crystal, symmetry, system, theory, remark, result
ZrNbSi2, Pmc21, "Sc substituting for Zr, 25% Sc", DFT-PBE, -, density of states within about 0.4 eV of the Fermi level 0.452 states/eV per atom
ordered In0.5Ga0.5N, No. 160, "(11-20)-oriented surface, 10.1 Å thick film", DFT-PBEsol, -, surface energy 1.42 J/m2
RuNiGe2, P4/mmm, "(110) surface, 8.5 Å film", DFT-PBE, -, calculated band gap 0.00 eV
Al2B4P5N, C222, -, DFT-r2SCAN, -, hole mass (harmonic mean over directions) 0.404 m_e; energy of mixing from AlB2N3 and AlB2P3 in the I-4m2 structure 287.6 meV/atom
Th2GaH4, No. 140, -, DFT-PBEsol, -, density of states within about 0.4 eV of the Fermi level 0.278 states/eV per atom
Ti4VCN4, No. 71, "(001)-oriented surface, 7.4 Å thick film", DFT-PBE, -, work function 3.24 eV
Sc2Ge2Te5, No. 164, -, HSEsol, -, calculated widest gap near the Fermi level 1.018 eV; calculated gap between filled and empty levels 1.018 eV
HfZr2TaS8, -, "Lu substituting for Zr (site 1 of 2) in a sheet, 1 in 4", DFT-r2SCAN, -, density of states within about 0.4 eV of the Fermi level 0.197 states/eV per atom
ordered Mg0.5Cd0.25Zn0.25O, No. 156, -, DFT-PBE, -, volume 13.4 Å³/atom
HfPdSi, No. 62, -, PET-MAD-S 1.6 (machine-learned potential), -, formation energy -0.98 eV/atom
SnSi4C3Ge2, No. 8, -, PBE+D3(BJ), -, density of states within about 0.4 eV of the Fermi level 0.168 states/eV per atom
WSeTe, -, "neutral missing tellurium atom (VTe) in a sheet, simulation box of 36 atoms", DFT-r2SCAN, doubtful, electron affinity 4.33 eV